Calculated properties

crystal & symmetry & theory & energy of formation [eV/atom] & observed \\
\hline
RbCaPS4 & P21/m & r2SCAN meta-GGA & -1.34 & - \\
CoCu2O4 & Fd-3m & r2SCAN+U & -0.82 & - \\
Zr3S & P42/n & r2SCAN meta-GGA & -0.90 & - \\
TaHf3N & Pm-3m & r2SCAN meta-GGA & -0.76 & - \\
OsMnZr & Imma & r2SCAN meta-GGA & -0.41 & - \\
CdCa2As2 & Cm & r2SCAN+rVV10 & -1.12 & - \\
gamma-Ni2SiO4 & - & HSE06 hybrid DFT & -2.10 & formation enthalpy = -328 kcal/mol (spinel, 298 K) \\
Cu2SiS3 & Cmc21 & r2SCAN+rVV10 & -0.55 & - \\
CrB-type YGe & - & r2SCAN meta-GGA & -0.98 & - \\
Gd3InO6 & R-3 & r2SCAN meta-GGA & -3.26 & - \\
TlNaO & C2/m & r2SCAN meta-GGA & -1.09 & - \\
clinokurchatovite MgCaB2O5 & - & r2SCAN meta-GGA & -2.97 & - \\
K2SiTe4 & P21/c & HSEsol & -0.65 & - \\
CuY2KSe4 & Cmcm & r2SCAN meta-GGA & -1.77 & - \\
MnTmGe & P-62m & r2SCAN meta-GGA & -0.70 & - \\
GaFe8 & I4/mmm & r2SCAN meta-GGA & -0.04 & - \\
CoMn2Si & I-4m2 & r2SCAN meta-GGA & -0.29 & - \\
CoCO3 & R-3c & r2SCAN meta-GGA & -1.39 & formation enthalpy = -713 kJ/mol, or -1.478 eV/atom (298 K) \\
CoCrNb & Amm2 & r2SCAN meta-GGA & 0.04 & - \\
MoCrF6 & R-3 & r2SCAN+U & -2.92 & - \\
Bi2Ge3Se6 & R3m & r2SCAN meta-GGA & -0.24 & - \\
KRbS & F-43m & r2SCAN+rVV10 & -1.24 & - \\
rock-salt PbPo & - & r2SCAN+rVV10 & -0.34 & - \\
CuAl3P2Se2 & P-4m2 & r2SCAN+rVV10 & -0.73 & - \\
1:2 ordered perovskite Ta2MgBa3O9 & - & r2SCAN meta-GGA & -3.31 & - \\
Ca2NI & R-3m & r2SCAN+rVV10 & -1.42 & - \\
P2Te3 & C2/m & r2SCAN+rVV10 & 0.14 & - \\
CuLa4LiO8 & Cmmm & r2SCAN meta-GGA & -3.04 & - \\
Ru2YB2 & Fddd & r2SCAN meta-GGA & -0.62 & - \\
GaMoRu2 & Fm-3m & r2SCAN meta-GGA & -0.17 & - \\
RuCoMn6 & P4/mmm & r2SCAN meta-GGA & -0.13 & - \\
Mn5W(PO4)6 & P1 & r2SCAN+U & -2.33 & - \\